Simulation summary

Within DFT (r2SCAN), Ca₄Ag₂AuBi in R-3m, #166 is found to have a density of states within about 0.4 eV of the Fermi level of 0.496 states/eV per atom, a shear modulus (Hill average) of 18.75 GPa, a Young's modulus (Hill average) of 48.75 GPa, an elastic constant C11 of 76.07 GPa, an elastic constant C12 of 32.49 GPa and an elastic constant C13 of 28.08 GPa. Within HISS, Ca₂CoPt₃Si₄ in P-4m2, #115 (remark: doubtful: the cells may be in different spin or electronic states, so their differences needn't come from the stated change) is found to have a density of states within about 0.4 eV of the Fermi level of 0.308 states/eV per atom, a spin polarisation near the Fermi level of 2.63 % and a largest spin moment on one atom of 1.296 μB. Within HISS, Y8GaSe4S3 in R-3m is found to have a density of states within about 0.4 eV of the Fermi level of 0.275 states/eV per atom. Nb substituting for Ti (3-fold site) in TiO in P-62m (1 in 18) was studied in HSE03 (remark: doubtful: the average over energy may be far from the value at the Fermi level itself, and can even change the other way), where its density of states within about 0.4 eV of the Fermi level equals 0.241 states/eV per atom.